Calculated properties

formula	space group	case	theory	remark	result
La-Mg-In compound La<sub>3</sub>MgIn<sub>2</sub>	No. 123	-	r2SCAN	-	states at the Fermi level per eV per atom of its element (La 5d) 0.93; states at the Fermi level per eV per atom of its element (La 4f) 0.094; states at the Fermi level per eV per atom of its element (In 5s) 0.037; states at the Fermi level per eV per atom of its element (In 5p) 0.42
RbSb<sub>2</sub>Br<sub>7</sub>	No. 2	-	r2SCAN+rVV10	-	formation energy -0.96 eV/atom
Ce-Cd-Tl compound CeCdTl	No. 194	-	r2SCAN	-	mean Bader basin volume (Ce) 24.6 Å³; mean Bader basin volume (Cd) 25.4 Å³; mean Bader basin volume (Tl) 31.9 Å³
Sc-Ti-Ir compound ScTi<sub>5</sub>Ir<sub>6</sub>	No. 71	-	r2SCAN	-	formation energy -0.96 eV/atom
lithium silver chloride LiAgCl<sub>2</sub>	No. 122	-	r2SCAN shifted to the HSE06 gap	-	onset of direct absorption at 1 per μm 4.27 eV; calculated onset above band gap 0.16 eV; onset of direct absorption at 10 per μm 5.93 eV; direct absorption at 589 nm 0.00 per μm; efficiency of an ideal solar cell 0.5 μm thick by direct absorption 0.0 %
Bi8Te3	R-3m	-	r2SCAN+rVV10	-	reflectance (450 nm) 77 %; reflectance (550 nm) 73 %; reflectance (633 nm) 68 %; reflectance (650 nm) 68 %
Ca8Sb5S	I-4	121Sb Mössbauer spectrum	r2SCAN+rVV10	-	mean isomer shift against InSb 1.26 mm/s
Na<sub>2</sub>GeTeS<sub>4</sub>	No. 82	-	r2SCAN	-	mean Bader basin volume (Na) 9.7 Å³; mean Bader basin volume (Ge) 12.9 Å³; mean Bader basin volume (Te) 32.0 Å³; mean Bader basin volume (S) 30.8 Å³
Ca-Rh-Sn compound CaRhSn	No. 129	-	r2SCAN	-	mean Bader basin volume (Ca) 15.1 Å³; mean Bader basin volume (Rh) 21.7 Å³; mean Bader basin volume (Sn) 32.9 Å³
Sc6SiTe5	C2/m	-	r2SCAN	-	resistivity times mean free path along worst axis 29.2 ×10⁻¹⁶ Ω m²; spin polarisation of current -37 %
Au2Ga3	P-3m1	-	r2SCAN	-	volume 19.0 Å³/atom
La<sub>2</sub>Nb<sub>2</sub>O<sub>5</sub>Se<sub>2</sub>	No. 139	-	r2SCAN	-	wavelength (dip in reflectance) 640 nm; reflectance (dip in reflectance) 8 %
NiMn2Cl6	C2/m	-	r2SCAN+U+rVV10 shifted to the HSE06 gap	-	refractive index at 589 nm (at 30° from a) 1.83; refractive index at 589 nm (along b) 1.89; refractive index at 589 nm (at 44° from c) 1.89
Sr-Ni-Ga compound SrNiGa<sub>2</sub>	No. 63	-	r2SCAN	-	plasma frequency 4.35 eV; rms Fermi velocity 5.46 ×10⁵ m/s; resistivity times mean free path 15.1 ×10⁻¹⁶ Ω m²; lowest plasma frequency 3.37 eV; highest plasma frequency 4.89 eV; resistivity times mean free path along best axis 12.7 ×10⁻¹⁶ Ω m²
barium palladium copper germanide Ba<sub>2</sub>Pd<sub>3</sub>CuGe<sub>4</sub>	No. 115	-	r2SCAN	-	resistivity times mean free path along worst axis 39.5 ×10⁻¹⁶ Ω m²
rubidium silver copper chloride Rb<sub>3</sub>AgCu<sub>2</sub>Cl<sub>8</sub>	No. 164	-	r2SCAN+rVV10	-	net magnetic moment 0.00 μB/atom
Mg-Zr-Cu compound MgZr<sub>2</sub>Cu	No. 99	-	r2SCAN	-	states at the Fermi level 0.48 per eV per atom
barium lanthanum sulfide Ba<sub>2</sub>LaS<sub>3</sub>	No. 164	-	r2SCAN+rVV10	-	wavelength (dip in reflectance) 540 nm; reflectance (dip in reflectance) 5 %
barium magnesium vanadium fluoride BaMgVF<sub>6</sub>	No. 163	-	r2SCAN+U	-	gap slope with pressure 30.1 meV/GPa; calculated gap slope with log volume -1.98 eV; calculated least direct gap slope with log volume -2.02 eV; log moment slope with log volume 0.01; hydrostatic bulk modulus 65.7 GPa
potassium barium neptunium oxide KBaNpO<sub>4</sub>	No. 107	-	r2SCAN	-	effective density of valence states at 300 K 1e+20 per cm³; distance to the next valence band of its spin 0.74 eV; distance to the valence top of the other spin 2.27 eV
Pb2SnCl6	P42/mnm	-	r2SCAN+rVV10 shifted to the HSE06 gap	-	refractive index at long wavelengths 2.04; electronic permittivity 4.17; refractive index at 589 nm 2.14; birefringence at long wavelengths 0.008; birefringence at 589 nm 0.012; Abbe number 14
Zr-Ru-Cu compound Zr<sub>3</sub>RuCu<sub>2</sub>	No. 123	-	r2SCAN	-	nearest neighbours (Zr–Cu) 2.79 Å; nearest neighbours (Zr–Ru) 2.82 Å
Y3Ni8Pd	R3m	-	r2SCAN	-	net magnetic moment 0.14 μB/atom
Ba-Ir-Pd-In compound BaIrPdIn<sub>2</sub>	No. 129	-	r2SCAN	-	absorption of a small sphere in water (400 to 700 nm) 25 μm²/μm³; absorption of a small sphere in water (700 to 1350 nm) 6.1 μm²/μm³
bismuth nickel oxide Bi<sub>2</sub>NiO<sub>6</sub>	No. 58	-	r2SCAN+U	-	bulk over shear modulus 1.92; longitudinal sound speed 4.75 km/s; transverse sound speed 2.63 km/s; mean sound speed 2.93 km/s; Debye temperature 370 K; minimum lattice thermal conductivity 1.0 W/(m K)
C14H13AgN2O10	P-1	-	r2SCAN+rVV10	-	electron density of states mass 9.0 m_e; effective density of conduction states at 300 K 6.8e+20 per cm³; distance to the next conduction band 0.05 eV; hole density of states mass 18 m_e; effective density of valence states at 300 K 2e+21 per cm³; distance to the next valence band 0.00 eV
La2Ir4InGe3	P-4m2	-	r2SCAN	-	formation energy -0.78 eV/atom
sodium gadolinium telluride NaGdTe<sub>4</sub>	No. 125	-	r2SCAN+rVV10	-	largest spin moment within a sphere 7.07 μB
LaCoZn	C2/m	-	r2SCAN	-	mean Bader charge (La) 1.23 e; mean Bader charge (Co) -0.65 e; mean Bader charge (Zn) -0.58 e
fluorite americium dioxide	-	-	r2SCAN	-	states at the Fermi level per eV per atom of its element (Am 6d) 0.048; states at the Fermi level per eV per atom of its element (Am 5f) 1.40; states at the Fermi level per eV per atom of its element (O 2p) 0.29
Rb<sub>2</sub>SbF<sub>5</sub> (rubidium pentafluoroantimonate)	No. 63	-	r2SCAN	-	shear modulus 13.3 GPa; Young's modulus 33.8 GPa; Poisson ratio 0.27; density 4.32 g/cm³; hydrostatic bulk modulus 22.2 GPa; universal anisotropy index 1.0
La-Y-Ag compound LaY<sub>3</sub>Ag<sub>2</sub>	No. 123	-	r2SCAN	metallic, and in good metals electrons carry most of the heat	bulk over shear modulus 2.02; longitudinal sound speed 3.57 km/s; transverse sound speed 1.95 km/s; mean sound speed 2.17 km/s; Debye temperature 214 K; minimum lattice thermal conductivity 0.45 W/(m K)